Simulation summary

OH-covered a-SiO$_{2}$ with 4.1 OH sites per nm², reaction O-H* + SiH2Me2 → O-SiHMe2* + H2 (first ligand exchange), simulation cell of area 1.45 nm²; r2SCAN+rVV10 (remark: one patch of a glass that a learned potential made; charges from the smooth valence density); Bader partial charge q of the Si reaction center in the transition state: 2.80 e